We ran SCAN on a N atom occupying a C lattice site (site 3 of 5) in C5Si3Ti2 [No. 160] (with 6.67% nitrogen) and found that its cell spin magnetic moment is 1 μ_B and its max. atomic spin moment ms is 0.153 μ_B.
When a neutral vacant Cs site (site 2 of 2) in Cs3F2H [No. 71] (30 atoms/cell) is calculated with MS2, the cell spin magnetic moment is 1 μ_B and the max. atomic spin moment ms is 0.088 μ_B.
When N substituting for O (site 1 of 3) in MgSc2GeO6 [P21/c] (1 in 24) is calculated with GGA-PBEsol, the cell spin magnetic moment is 1 μ_B and the max. atomic spin moment ms is 0.553 μ_B.
We ran GGA-PBE on a P atom occupying a Se lattice site (site 1 of 2) in ordered GeS0.5Se1.5 [No. 5] (+2% biaxial strain in the (100) plane ({001} in the parent tetragonal cell), 1/18 doping) and found that its cell spin magnetic moment is 1 μ_B and its max. atomic spin moment ms is 0.284 μ_B.
We ran GGA-PBE on a neutral vacant Ga site (site 2 of 2) in defect chalcopyrite CdGa2S4 (35 atoms/cell) and found that its cell spin magnetic moment is 3 μ_B and its max. atomic spin moment ms is 0.320 μ_B.
When a neutral N interstitial in Sc5InN6 [C2/m] (24-atom cell) is calculated with GGA-PBE (remark: doubtful), the cell spin magnetic moment is 0.499 μ_B and the max. atomic spin moment ms is 0.117 μ_B.
We ran rev-vdW-DF2 on a N atom occupying an O lattice site (6-fold site) in H2Mg2O3 [No. 164] (1 out of 12) and found that its cell spin magnetic moment is 1 μ_B and its max. atomic spin moment ms is 0.535 μ_B.
When a neutral vacant Cd site (site 1 of 3) in Cd5O6Zn [No. 164] (36 atoms/cell) is calculated with LDA (remark: doubtful: the moment doesn't fit the electron count, so bands are partly filled on this k-mesh), the cell spin magnetic moment is 1.004 μ_B and the max. atomic spin moment ms is 0.098 μ_B.
We ran HSE on neutral interstitial H in ordered AlP0.5As0.5 [No. 156] (48 atoms/cell) (remark: doubtful) and found that its cell spin magnetic moment is 0.500 μ_B and its max. atomic spin moment ms is 0.021 μ_B.
We ran GGA-PBE on a neutral vacant Zn site (site 2 of 6) in ordered ZnS0.5Se0.5 [No. 156] (36 atoms/cell) (remark: doubtful) and found that its cell spin magnetic moment is 0.487 μ_B and its max. atomic spin moment ms is 0.049 μ_B.
We ran r²SCAN on a Zr atom occupying a Nb lattice site in monoclinic NbO4Y (1 out of 4) and found that its cell spin magnetic moment is 1 μ_B and its max. atomic spin moment ms is 0.226 μ_B.
When a neutral vacant Li site in ferroelectric LiO3Ta (40 atoms/cell) is calculated with r²SCAN, the cell spin magnetic moment is 1 μ_B and the max. atomic spin moment ms is 0.124 μ_B.
We ran PBE+D3(BJ) on a neutral vacant N site (site 6 of 6) in AlGa5N6 [No. 8] (24 atoms/cell) (remark: doubtful) and found that its cell spin magnetic moment is 0.235 μ_B and its max. atomic spin moment ms is 0.028 μ_B.
We ran RPBE on a Ga atom occupying a Mg lattice site (site 1 of 2) in CaH8Mg3 [No. 71] (1 out of 6) (remark: doubtful) and found that its cell spin magnetic moment is 0.481 μ_B and its max. atomic spin moment ms is 0.114 μ_B.
When a neutral Ga-on-Se antisite (site 1 of 2) in Ga4TeSe2S [P3m1] (32-atom cell) is calculated with rev-vdW-DF2 (remark: doubtful: the moment doesn't fit the electron count, so bands are partly filled on this k-mesh), the cell spin magnetic moment is 0.782 μ_B and the max. atomic spin moment ms is 0.144 μ_B.
When a neutral Ti-on-Sr antisite in tetragonal SrTiO3 [I4/mcm] (40-atom cell) is calculated with PBEsol+U (remark: doubtful: the moment doesn't fit the electron count, so bands are partly filled on this k-mesh), the cell spin magnetic moment is 1.462 μ_B and the max. atomic spin moment ms is 0.921 μ_B.
We ran LDA on Ga substituting for Si in ZrSiO4 [F-43m] (1 in 4) and found that its cell spin magnetic moment is 1 μ_B and its max. atomic spin moment ms is 0.116 μ_B.
We ran AM05 on a Ga atom occupying an Al lattice site (site 5 of 6) in Al3CoTi2 [No. 25] (with 8.33% gallium) (remark: doubtful: differences from other cells or methods may come from unequal k-meshes, smearings or other settings) and found that its cell spin magnetic moment is 0.870 μ_B and its max. atomic spin moment ms is 0.343 μ_B.
We ran GGA-PBE on a neutral vacant Ge site (site 1 of 5) in Ge5Si6Sn [No. 156] (36 atoms/cell) (remark: doubtful: the moment doesn't fit the electron count, so bands are partly filled on this k-mesh) and found that its cell spin magnetic moment is 0.667 μ_B and its max. atomic spin moment ms is 0.045 μ_B.
We ran RPBE on a neutral Ti vacancy (site 2 of 2) in ZrTi3O8 [C222] (36-atom cell) and found that its cell spin magnetic moment is 4.001 μ_B and its max. atomic spin moment ms is 0.821 μ_B.
We ran PW91 on a Hg atom occupying an Al lattice site in ordered Ga0.5Al0.5N [No. 21] (in-plane biaxial strain of -1.5%, (110) orientation (pseudocubic {100}), 1-in-8 substitution) (remark: doubtful: the moment doesn't fit the electron count, so bands are partly filled on this k-mesh) and found that its cell spin magnetic moment is 0.807 μ_B and its max. atomic spin moment ms is 0.112 μ_B.
We ran r²SCAN on Pd substituting for Cu in CuAgGa2Se4 [I-4] (1 in 4) and found that its cell spin magnetic moment is 1 μ_B and its max. atomic spin moment ms is 0.519 μ_B.
When N substituting for O in calcite-type InBO3 [R-3c] (4.17% N) is calculated with LDA, the cell spin magnetic moment is 1 μ_B and the max. atomic spin moment ms is 0.689 μ_B.
When an Au atom occupying a Hg lattice site in ordered Mg0.5Hg0.5In2S4 [No. 216] (1 out of 4) is calculated with LDA (remark: doubtful: the moment doesn't fit the electron count, so bands are partly filled on this k-mesh), the cell spin magnetic moment is 0.514 μ_B and the max. atomic spin moment ms is 0.086 μ_B.
We ran GGA-PBE on a neutral vacant Hf site in HfOS [No. 198] (24 atoms/cell) and found that its cell spin magnetic moment is 0.099 μ_B and its max. atomic spin moment ms is 0.039 μ_B.
When a N atom occupying an O lattice site (site 3 of 3) in ordered Cd0.2Mg0.8O [No. 119] (with 10% nitrogen) is calculated with mBJ, the cell spin magnetic moment is 1 μ_B and the max. atomic spin moment ms is 0.556 μ_B.
We ran MS2 on a neutral vacant Pb site in B1 PbTe (32 atoms/cell) (remark: doubtful: the moment doesn't fit the electron count, so bands are partly filled on this k-mesh) and found that its cell spin magnetic moment is 0.803 μ_B and its max. atomic spin moment ms is 0.060 μ_B.
We ran GGA-PBE on a Zn atom occupying an In lattice site in FInO [No. 70] (1 out of 8) and found that its cell spin magnetic moment is 0.929 μ_B and its max. atomic spin moment ms is 0.144 μ_B.
We ran r²SCAN on a Ga atom occupying a Si lattice site in β-O7Si2Y2 (with 25% gallium) and found that its cell spin magnetic moment is 1 μ_B and its max. atomic spin moment ms is 0.466 μ_B.
When a substitutional N dopant in diamond-cubic Ge (with 6.25% nitrogen) is calculated with AM05 (remark: doubtful), the cell spin magnetic moment is 0.312 μ_B and the max. atomic spin moment ms is 0.058 μ_B.
When a K atom occupying a Sr lattice site in rock-salt OSr (1 out of 16) is calculated with AM05, the cell spin magnetic moment is 0.927 μ_B and the max. atomic spin moment ms is 0.105 μ_B.
We ran GGA-PBE on a Si atom occupying an Al lattice site in AlCr2O6V [No. 146] (1 out of 4) (remark: not the ground state) and found that its cell spin magnetic moment is 33 μ_B and its max. atomic spin moment ms is 2.480 μ_B.